Al3 Cu1 Pt4 (space group P4/mmm) | MACE-MPA-0 (machine-learned potential) | formation energy from the elements: -0.82 eV per atom
Au2 Ba1 O4 (space group I41/a) | SevenNet-l3i5 (machine-learned potential) | formation energy from the elements: -1.05 eV per atom